First-principles data

Crystal & Case & Method & Remark & Ionisation energy I (mean of top and bottom faces) [eV] & Mean electron affinity of the two faces [eV] & Calculated energy band gap (counting any surface states) [eV] \\
\hline
a free-standing (001) film of 6 cation layers cut from tetragonal (P42/nmc) ZrO2 & indexed on a 3.6 × 3.6 × 5.2 Å cell, at +1.5% biaxial strain, bare & one-shot HSE06 on r²SCAN+rVV10 orbitals and geometries & not checked against measurements; it may have no barrier to the lower form; only metastable; the k-mesh can miss a band edge & 8.23 & 2.95 & 5.3 \\